Simulation summary

[r²SCAN] As₇Ba₂Pd₁₂ (P3̄, #147): bulk resistivity times mean free path along the axis where the product is largest = 29.0 ×10⁻¹⁶ Ω m²
[r²SCAN] CrNi₃Rh₁₂ (P4/mmm, #123): bulk resistivity times mean free path along the axis where the product is largest = 7.42 ×10⁻¹⁶ Ω m², spin polarization of the current = -28 %
[r²SCAN] BeCeN₃Pu (P2₁/m, #11): bulk resistivity times mean free path along the axis where the product is largest = 105 ×10⁻¹⁶ Ω m², spin polarization of the current = 73 %
[r²SCAN] La₂Ni₂PSb (P6̄m2, #187): bulk resistivity times mean free path along the axis where the product is largest = 58.0 ×10⁻¹⁶ Ω m²